Computed values

At the PBEsol level, MgSrBaAs2(100) surface (Cmc21) (4.5 Å slab) shows a surface energy σ of 0.72 J m⁻².